HfAc2Tl2S6 (C2/m) by r2SCAN+rVV10 -> nearest-neighbour bond length d(Hf–S) 2.58 Å, nearest-neighbour bond length d(Ac–S) 2.95 Å, nearest-neighbour bond length d(Tl–S) 3.11 Å
manganese aluminum (R-3m) by DFT (r2SCAN) -> smallest manganese–manganese separation d_min 2.53 Å, nearest-neighbour bond length d(Mn–Al) 2.57 Å
SnGaLiO4 (Imma) by DFT (r2SCAN) -> nearest-neighbour bond length d(Li–O) 1.97 Å, nearest-neighbour bond length d(Ga–O) 2.00 Å, nearest-neighbour bond length d(Sn–O) 2.06 Å
VCaP4O12 (C2/c) by r2SCAN+U -> nearest-neighbour bond length d(P–O) 1.47 Å, nearest-neighbour bond length d(V–O) 2.10 Å, nearest-neighbour bond length d(Ca–O) 2.24 Å
C2H14F4N2O2V (P-1) by r2SCAN+U+rVV10 -> nearest-neighbour bond length d(H–O) 0.98 Å, nearest-neighbour bond length d(N–H) 1.03 Å, nearest-neighbour bond length d(H–C) 1.09 Å, nearest-neighbour bond length d(V–O) 1.61 Å, nearest-neighbour bond length d(H–F) 1.65 Å
Au6Cu6Y (Immm) by DFT (r2SCAN) -> smallest copper–copper separation d_min 2.55 Å, nearest-neighbour bond length d(Cu–Au) 2.63 Å, nearest-neighbour bond length d(Y–Au) 2.98 Å
Co4AlGe (Pmc21) by DFT (r2SCAN) -> nearest-neighbour bond length d(Co–Ge) 2.31 Å, nearest-neighbour bond length d(Co–Al) 2.38 Å, smallest cobalt–cobalt separation d_min 2.45 Å
C15H26Br2N2Zn (P1) by r2SCAN+rVV10 -> nearest-neighbour bond length d(H–C) 1.09 Å, nearest-neighbour bond length d(N–C) 1.49 Å, nearest-neighbour bond length d(N–Zn) 2.06 Å, nearest-neighbour bond length d(Zn–Br) 2.36 Å
nickelaustinite CaNiAsO5H by r2SCAN+U -> nearest-neighbour bond length d(H–O) 0.97 Å, nearest-neighbour bond length d(As–O) 1.69 Å, nearest-neighbour bond length d(Ni–O) 1.95 Å, nearest-neighbour bond length d(Ca–O) 2.28 Å
AgLa2TlS4 (Cmcm) by r2SCAN+rVV10 -> nearest-neighbour bond length d(Ag–S) 2.52 Å, nearest-neighbour bond length d(La–S) 2.87 Å, nearest-neighbour bond length d(Tl–S) 3.16 Å
OsHfK2O6 (Fm-3m) by DFT (r2SCAN) -> nearest-neighbour bond length d(Os–O) 1.92 Å, nearest-neighbour bond length d(Hf–O) 2.08 Å, nearest-neighbour bond length d(K–O) 2.82 Å
FeTe2O5Cl (P21/c) by r2SCAN+U+rVV10 -> nearest-neighbour bond length d(Te–O) 1.85 Å, nearest-neighbour bond length d(Fe–O) 1.91 Å, nearest-neighbour bond length d(Te–Cl) 2.40 Å
ZnMo6Si (Pm-3) by DFT (r2SCAN) -> smallest molybdenum–molybdenum separation d_min 2.44 Å, nearest-neighbour bond length d(Mo–Si) 2.74 Å, nearest-neighbour bond length d(Mo–Zn) 2.74 Å
CoMn3P4 (Pm) by DFT (r2SCAN) -> nearest-neighbour bond length d(Mn–P) 2.21 Å, nearest-neighbour bond length d(Co–P) 2.24 Å
IrZrGe (Pnma) by DFT (r2SCAN) -> nearest-neighbour bond length d(Ir–Ge) 2.50 Å, nearest-neighbour bond length d(Zr–Ge) 2.83 Å
AuPt8Sr3 (R3m) by DFT (r2SCAN) -> smallest platinum–platinum separation d_min 2.70 Å, nearest-neighbour bond length d(Sr–Pt) 3.08 Å, nearest-neighbour bond length d(Pt–Au) 3.09 Å
CuHF3 (P21/c) by r2SCAN+U -> nearest-neighbour bond length d(H–F) 1.04 Å, nearest-neighbour bond length d(Cu–F) 1.91 Å
MnBaBr4 (I41/amd) by r2SCAN+U+rVV10 -> nearest-neighbour bond length d(Mn–Br) 2.50 Å, nearest-neighbour bond length d(Ba–Br) 3.25 Å
CrGd4OS6 (Cc) by DFT (r2SCAN) -> nearest-neighbour bond length d(Gd–O) 2.27 Å, nearest-neighbour bond length d(Cr–S) 2.43 Å, nearest-neighbour bond length d(Gd–S) 2.68 Å
ScMgCoPt (F-43m) by DFT (r2SCAN) -> nearest-neighbour bond length d(Mg–Co) 2.74 Å, nearest-neighbour bond length d(Sc–Pt) 2.74 Å
CoCl2·6H2O (C2/m) by r2SCAN+U+rVV10 -> nearest-neighbour bond length d(O–H) 0.97 Å, nearest-neighbour bond length d(Co–O) 2.08 Å, nearest-neighbour bond length d(H–Cl) 2.12 Å
antiperovskite CuCo3N by DFT (r2SCAN) -> nearest-neighbour bond length d(Co–N) 1.86 Å, nearest-neighbour bond length d(Co–Cu) 2.63 Å
Zr6IrSn (Pm-3) by DFT (r2SCAN) -> smallest zirconium–zirconium separation d_min 2.64 Å, nearest-neighbour bond length d(Zr–Ir) 3.06 Å, nearest-neighbour bond length d(Zr–Sn) 3.11 Å
Ag4Y3AsS8 (R-3m) by DFT (r2SCAN) -> nearest-neighbour bond length d(As–S) 2.64 Å, nearest-neighbour bond length d(Y–S) 2.72 Å, nearest-neighbour bond length d(Ag–S) 2.77 Å